{"formula": "ordered Si0.75Ge0.25TeI", "sg": "P1", "xc": "r²SCAN+D3(BJ)", "direction-averaged hole mass mh (harmonic mean) [m₀]": 0.459, "max. Γ phonon freq. (computed cell) [cm-1]": 483.5, "ΔH_mix relative to SiTeI (C2/m) and GeTeI (C2/m) [meV/atom]": 0.757}
{"formula": "lead aluminate", "sg": "P6322", "xc": "r2SCAN", "remark": "doubtful", "direction-averaged hole mass mh (harmonic mean) [m₀]": 3.758}
{"formula": "Cs2Mg3Zr2S8", "sg": "P-1", "xc": "r2SCAN", "remark": "doubtful", "direction-averaged hole mass mh (harmonic mean) [m₀]": 1.827}
{"formula": "MgCu2GeSe4", "sg": "I-42m", "xc": "r2SCAN", "direction-averaged hole mass mh (harmonic mean) [m₀]": 0.256}
{"formula": "B4PAsSb2", "sg": "R3m", "xc": "r2SCAN", "direction-averaged hole mass mh (harmonic mean) [m₀]": 0.222}
{"formula": "ordered CuAlTe1.5Se0.5", "sg": "C2", "xc": "r²SCAN+D3(BJ)-ATM", "direction-averaged hole mass mh (harmonic mean) [m₀]": 0.326}
{"formula": "NaSnAs", "sg": "P63mc", "xc": "r²SCAN+rVV10", "direction-averaged hole mass mh (harmonic mean) [m₀]": 0.334}
{"formula": "Sn2PtSe6", "sg": "P-31m", "xc": "rVV10", "direction-averaged hole mass mh (harmonic mean) [m₀]": 0.125, "Hill shear modulus [GPa]": 17.40, "Hill-averaged Young's modulus [GPa]": 44.80, "elastic stiffness c11 [GPa]": 106.8, "elastic stiffness c12 [GPa]": 28.41}
{"formula": "Be3HgZn2Te6", "sg": "P3m1", "xc": "r2SCAN", "direction-averaged hole mass mh (harmonic mean) [m₀]": 0.398}
{"formula": "B2NP", "sg": "P-4m2", "case": "+2.4% biaxial strain in the (001) plane, other dimensions held", "xc": "LAK", "direction-averaged hole mass mh (harmonic mean) [m₀]": 0.312, "energy difference ΔE with respect to the unstrained lattice [meV/atom]": 16.15, "avg. in-plane stress (+ = tension) [GPa]": 11.94}
{"formula": "Sr2ZnO2Cl2", "sg": "I4/mmm", "xc": "BLYP", "direction-averaged hole mass mh (harmonic mean) [m₀]": 0.761, "Hill shear modulus [GPa]": 26.77, "Hill-averaged Young's modulus [GPa]": 67.02, "elastic stiffness c11 [GPa]": 104.8, "elastic stiffness c12 [GPa]": 66.40}
{"formula": "NaPS2", "sg": "Cc", "xc": "PBEsol", "direction-averaged hole mass mh (harmonic mean) [m₀]": 1.093, "max. Γ phonon freq. (computed cell) [cm-1]": 520.8, "Hill shear modulus [GPa]": 7.79, "Hill-averaged Young's modulus [GPa]": 20.51, "Poisson's ratio from the Hill-averaged bulk and shear moduli": 0.317, "longitudinal sound speed in the polycrystalline material [km s⁻¹]": 3.643}